Simulation summary

At the PBEsol + Boltzmann transport with a constant mean free path level, YRu₄Sn₆ in I4̄2m (structure optimized with r2SCAN) (remark: the same calculation in r2SCAN missed its lab check) shows a normal Hall coefficient at 295 K (low field along a, negative for n-type conduction) of 3.66 ×10⁻¹⁰ m³/C, a RH (ordinary, B → 0, B ∥ c, T = 295 K, negative if electron-like) of 8.40 ×10⁻¹⁰ m³/C and an orientationally averaged weak-field ordinary Hall coefficient at 295 K of 5.24 ×10⁻¹⁰ m³/C.
According to transition-state theory on RPBE//r²SCAN+rVV10, the reaction NH3(g) + CH3* → NH2* + CH4(g) (exchange with a surface group; the molecule's H atom bonds to the surface group's C atom, and the rest of the molecule stays on the surface) at a surface Ga atom on otherwise clean GaN(101̄0) under +3.0% in-plane strain (neighbouring N site occupied by H, cell area 1.40 nm²) (remark: not checked against measurements) has a decadic logarithm of the rate per available site in 1/s, from the gas phase over the barrier, at 1 Torr and 700 °C of -1.0, a decadic logarithm of the rate per available site in 1/s, from the gas phase over the barrier, at 1 Torr and 900 °C of -0.4, a decadic logarithm of the rate per available site in 1/s, from the gas phase over the barrier, at 1 Torr and 1100 °C of 0.1, a common logarithm of the rate constant in s⁻¹ for the adsorbed reactant to cross the barrier at 700 °C of 6.0, a common logarithm of the rate constant in s⁻¹ for the adsorbed reactant to cross the barrier at 900 °C of 7.3 and a common logarithm of the rate constant in s⁻¹ for the adsorbed reactant to cross the barrier at 1100 °C of 8.2.
According to r²SCAN on r²SCAN+rVV10 geometries, a surface Ir atom (bonded to 9 Ir, and to N of the adsorbate; 0.1 Å above the adsorbate-free surface's top heavy atom; one of 3 alike) beside intact adsorbed NO on clean (111) surface of iridium (areal coverage of 0.98 per square nanometer) has an Ir Bader charge (ground state) of 0.10 e and a net Bader charge of the core-ionized iridium atom, core-hole charge included of -0.05 e.
At the B3LYP-D4/C-PCM level, the second transition state in the aqueous cleavage of the Si-O bond of Si(CH=CH2)(OH)2-OSiH3 (a cluster model of a low-k film or a silane's monolayer) by HF2⁻ (3 further explicit waters, etchant at 1 mol/L, associative path; at this point: Si-O breaks and H transfer) shows a r(Si–O_leaving) of 1.984 angstrom and an imaginary frequency magnitude of 151 cm⁻¹.
According to r2SCAN, the (V_N + C_Si) complex in beta-silicon nitride (charge +1, Cs symmetry, local vibrational mode: the highest of 2, mainly a stretch of N-C) has a harmonic wavenumber ν̃ of 1290 cm⁻¹, an ω_harm (¹²C → ¹³C at the defect's C) of 1259 cm⁻¹ and a mode wavenumber in the harmonic approximation (one N 1.38 Å from the defect's C labelled as ¹⁵N rather than ¹⁴N) of 1280 cm⁻¹.
At the RPBE//r²SCAN+rVV10 level, initially unpassivated tungsten (110) surface with chlorine adsorbed to an areal density of 3.5 atoms/nm² (0.85 nm² surface cell) (remark: r2SCAN+rVV10 missed its lab check on level shifts) shows a work function of 4.27 eV and a change in work function from the unmodified surface of -0.37 eV.
At the r2SCAN level, sigma-9 (114)[11̄0] symmetric tilt grain boundary in bcc Mo containing O (replacing Mo at the most compressed boundary site, coverage of one solute atom per 0.84 nm²) (remark: this method missed its lab check; the solute relaxes over 1 Å off that site) shows an E_seg vs. interstitial solute in bulk Mo (E_seg < 0: segregation favored) of -1.60 eV.
At the optB88-vdW//rev-vdW-DF2 level, RuO₄ adsorbed on CO-precovered Ru(0001) with 7.9 CO per nm² (surface cell area 1.02 nm²) (remark: the same calculation in rev-vdW-DF2 missed its lab check on clean surfaces; a bond is so stretched that an adsorbate may be little more than its pieces; an adsorbed state may be short-lived; it may split as it lands; a ligand has nearly left the adsorbed molecule) shows an adsorption energy (negative values indicate binding) of -3.31 eV and an adsorption energy penalty vs. the clean surface (positive = weaker binding) of 1.38 eV.
At the r²SCAN ΔSCF on r²SCAN+rVV10 geometries level, a C atom (bonded to 2 H, C and S) of intact adsorbed EtSH on p(2×2) asymmetric-dimer reconstruction of clean Ge(100) (areal coverage of 0.78 per square nanometer) (remark: its lab check passed, but had no case like this; less sure, as electrons probably drifted into a level that the hole pulls down) shows a BE(C 1s) relative to E_vac of the surface prior to adsorption (single-line experimental calibration) of 290.54 eV.
According to HISS, a Ge vacancy near the interface of pseudomorphic Si0.5Ge0.5 on Si(001) (2.1 Å into the Si0.5Ge0.5 from interface 1, at a site bonded to 2 Ge + 2 Si) (remark: one site in one model; the same calculation in HSE06 missed its lab check) has a thermodynamic charge transition level ε(0/-1) referenced to the Si₀.₅Ge₀.₅ valence band maximum of 0.46 eV and a thermodynamic charge transition level ε(-1/-2) referenced to the Si₀.₅Ge₀.₅ valence band maximum of 0.72 eV.
At the ωB97M-V//ωB97X-D3(BJ) level, the gas-phase ion-pair formation e⁻ + Mo(PhEt)(CO) → Mo(PhEt)⁻ + CO⁺ + e⁻ (PhEt: ethylbenzene) (remark: not checked against measurements) shows a minimum energy thermochemically required for the reaction at 0 K of 15.68 eV.
At the rev-vdW-DF2 level, the reaction AlHF(a) → AlF(a) + H(a) on Al-terminated γ-TiAl(110) (remark: this method puts whole depositions too far uphill) shows a ΔE_rxn (species adsorbed separately) of -0.39 eV.
At the PBEsol on HSE06 geometries level, the (N_O + N_O) complex in wurtzite zinc oxide (charge +1, spin 1/2, about C1 symmetry, nucleus: Zn with 2 O at 1.98 to 2.00 Å, 1 N at 2.10 Å and 1 Zn at 2.57 Å, 2.81 Å from the atom with the most spin) (remark: this charge is never the stable one) shows an eQV_zz/h (⁶⁷Zn) of 21.4 MHz and a ∫(ρ↑ − ρ↓) dV over the atom's Voronoi cell of 0.039 electrons.
According to rev-vdW-DF2, SiO on Al-terminated Al₃Ti(110) (remark: this method missed its lab check on binding energies; some starts fell apart, so it may be short-lived) has an adsorption free energy in the harmonic approximation at 200 °C and 10 Pa of -1.33 eV, an adsorption free energy in the harmonic approximation at 300 °C and 10 Pa of -1.08 eV and an adsorption free energy in the harmonic approximation at 400 °C and 10 Pa of -0.83 eV.
At the LAK on r²SCAN geometries level, a Zn atom (neighbours O at 1.89, 1.92, 1.99 and 2.14 Å; nearest metal Zn at 2.73 Å; 2.5 Å from the defect) at an O vacancy holding two H (charge +1; as two H on metals; the missing O was bonded to 1 In and 3 Zn; nearest metals Zn at 1.8 Å, In at 2.0 Å, Zn at 2.1 Å, Zn at 3.0 Å and Zn at 3.1 Å) in low-density a-InGaZnO₄ (ρ = 4.75 g/cm³) (remark: a learned potential made the glass; the structure isn't a minimum in HSE06; this form is never the stable one in HSE06) shows a Ns↑ − Ns↓ in the atom's PAW sphere of -0.002 electrons, a spin-up minus spin-down p occupancy of the atom's PAW sphere of -0.003 electrons and a d component of the site-projected spin magnetisation (PAW sphere) of 0.005 electrons.
At the ωB97M-V/SMD//B3LYP-D4 with 12 explicit outer waters level, the reaction [Si(OH)₄] + H₄SiO₄ ⇌ [Si(H₃SiO₄)(OH)₃] + H₂O in aqueous solution (ligand, in any protonation state: silicate) (remark: not checked against measurements, and ωB97M-V/SMD's mean absolute error on binding constants is 1.8 log units; a structure keeps a stray imaginary mode) shows a decimal logarithm of the equilibrium constant K at 25 °C of 1.0 and a standard Gibbs energy of reaction (ΔrG°) at 25 °C of -6.0 kJ/mol.
At the rev-vdW-DF2 level, the reaction Al(dmap)Cl2* → AlCl2* + dmap* on Al-terminated θ-CuAl2(001) (dmap: 1-dimethylamino-2-propoxide) (remark: this method puts whole depositions too far uphill) shows a ΔE_rxn (species adsorbed separately) of 0.29 eV.
According to BEEF-vdW on rev-vdW-DF2 geometries, an ordered monolayer of the aminosilane C16H34F3NSi (O-H* + R-SiMe2(NMe2) → O-SiMe2R* + HNMe2, R = 12,12,12-trifluorododecyl) on SiO₂(101) (α-cristobalite, 4.9 single Si-OH/nm²) (2.45 molecules per square nanometre, with 2 in the computational cell) (remark: this kind of calculation missed its lab check; such changes were mostly too negative) has a work function shift relative to the uncoated surface, from the vacuum potential step in the absence of band bending of -0.46 eV.
At the r²SCAN + SOC level, Ba₅Al₅Sn in P6̄m2 (structure optimized with r2SCAN) shows a vF (Fermi-surface average) of 5.02 ×10⁵ m/s.
According to RPBE, the a fault with a vector of about [0.44 -0.38 0.5], which began as the Al-rich antiphase boundary on (2 1 0) with displacement vector 1/2[1 -1 1] in CsCl-type RhAl (remark: not checked against measurements; it slid to another displacement vector as it relaxed) has an antiphase domain boundary energy at the elemental aluminum chemical potential of 0.591 J m⁻².
According to PBEsol on rescaled r²SCAN geometries, a free-standing 1.35 nm thick (110) film of rhodium (Rh) in Fm3̄m (10 monolayers) (remark: this method missed its lab check on elements' work functions) has a work function of 4.80 eV.
At the optB88-vdW//rev-vdW-DF2 level, the reaction H2O* + O* → 2 OH* on Si-terminated tetragonal MoSi2(112) precovered with 14.5 O per nm² (1.24 nm² cell) (remark: the same calculation in rev-vdW-DF2 missed its lab check on clean surfaces' barriers; the surface itself rearranges; the layer has a lower arrangement that the search missed; the layer rearranges into a lower form than its reference; may include a further rebuilding of the surface) shows a transition-state energy relative to the separately adsorbed reactants of 0.19 eV.
According to LC-ωPBE-D3(BJ)/SMD//B3LYP-D4, the aqueous cleavage of the Si-Ge bond of SiF3-GeH3 (a cluster model of SiGe) by F⁻ (3 further explicit waters, etchant at 1 mol/L, associative path) (remark: this method missed its lab check; ωB97M-V's barriers for Ge and SiGe are far above those from measured etch rates) has a Gibbs free energy barrier at 25 °C (largest rise from the reactants or any preceding minimum) of 74.2 kJ/mol and a log10 of the Eyring rate constant per bond (s⁻¹) at 25 °C and 1 M etchant of -0.2.
At the PBE0-D3(BJ)//ωB97X-D3(BJ) level, dissociative ionization of gaseous HfOCl₂ into HfOCl + Cl⁺ + 2 e⁻ by electron impact (remark: not checked against measurements) shows a minimum energy thermochemically required for the reaction at 0 K of 17.85 eV.
According to HSE06-D3(BJ)//r²SCAN+rVV10, the etch step (*Si)2(*SiCl)Si• + HF(g) → (*Si)2(*SiCl)SiF + H(g) (the dangling bond taking F from HF) on Si(100)-(2×1):Cl with one Cl per dimer atom (1.18 nm² surface cell) (remark: its k-points omit Γ, so the gap may be too wide) has a calculated gap between the highest occupied and lowest unoccupied levels of the thin slab before reaction, including surface states of 1.48 eV, a position of the slab's highest filled level prior to reaction, with the vacuum level set to zero of -6.25 eV, a lowest unoccupied level of the slab relative to the vacuum level before reaction of -4.78 eV, a calculated gap between the highest occupied and lowest unoccupied levels of the thin slab, surface states included, after the step and loss of any gaseous product of 1.95 eV, a position of the slab's highest occupied electronic level after the step and loss of any gaseous product (vacuum level set to zero) of -6.59 eV and a position of the slab's lowest empty electronic level after the step and loss of any gaseous product (vacuum level set to zero) of -4.64 eV.
According to HSE06-D3(BJ)//r²SCAN+rVV10, the reaction O-H* + HfCp(NMe2)3 → O-Hf(C5H5)(NMe2)2* + HNMe2 (HfCp(NMe2)3 = (cyclopentadienyl)tris(dimethylamido)hafnium) at a full inhibitor layer of trichloro(propyl)silane (bound by Si(nPr)Cl3 + H* → SiC3H7Cl2* + HCl; 2.5 per nm²), less one molecule per cell, on amorphous HfO₂ surface with an OH density of 6.7 nm⁻² (1.19 nm² supercell) (remark: not checked against measurements; a surface atom is drawn up, over an unknown barrier; from a constrained structure, not a true saddle; one patch of a glass that a learned potential made; the top may be a constrained point on the way into the layer) has a transition-state energy relative to the separated reactants of 0.36 eV and a transition-state energy difference between the inhibited and uninhibited surfaces (inhibited − uninhibited, each at its best site) of 2.11 eV.
According to transition-state theory on r²SCAN+rVV10, tricarbonyl(trimethylenemethane)ruthenium adsorbed on a full inhibitor layer of acetic acid (bound by AcOH + OH* → C2H3O2* + H2O; 4.5 per nm²), less one molecule per cell, on hydroxylated m-ZrO₂(1̄11) with 4.5 × 10¹⁴ bridging OH/cm² (in-plane cell area 1.33 nm², pressure of the gas 10 Pa) (remark: not checked against measurements; with estimated vibrations) has a base-10 logarithm of the equilibrium fractional coverage of the intact adsorbate at 250 °C, without reactions of -5.7.
According to r²SCAN with HSE06 band edges, the point defect Sb_Ti in rutile titanium dioxide in P4₂/mnm (growth conditions chosen to minimise the dopant's formation energy, chemical potentials of -0.57 eV (Sb) and -6.03 eV (Ti) referenced to the elements) (remark: not checked against measurements) has a defect formation energy ΔHD,q (q = +1, EF = EV) of -2.41 eV and a midgap formation energy of -0.72 eV.
At the rev-vdW-DF2 on r²SCAN+rVV10 geometries level, one Mn atom on free-standing monolayer 1H-MoSe2 with O in place of one Se of the upper face (remark: not checked against measurements; assumes that the spin changes freely) shows an energy barrier for penetration through the sheet from above, measured from the landing site of 1.52 eV and a through-layer migration barrier for an atom landing on the lower face, relative to its landing site of 0.86 eV.
According to r²SCAN+rVV10//PBE0-D3(BJ), the gas-phase reaction Ru(chd)(CO)3 → Ru(CO)3 + chd (chd: 1,3-cyclohexadiene) (remark: not checked against measurements) has a heat of reaction, ΔH, at 298 K of 279.6 kJ/mol.
According to rev-vdW-DF2, CH₃CH on Si-terminated RhSi(011) in the MnP structure, indexed with b < a < c has a total net Bader charge summed over the adsorbate atoms of -0.74 e, a ΔWF on adsorption, 1.58 nm² per adsorbate of -0.17 eV and an upper end of the adsorbate's harmonic vibrational spectrum of 2986 cm⁻¹.
At the rev-vdW-DF2 level, tmm adsorbed on Al-terminated RuAl(100) (tmm: trimethylenemethane) (remark: this method missed its lab check) shows a ΔE_form (ref. CH₄(g) and H₂(g)) of 2.56 eV.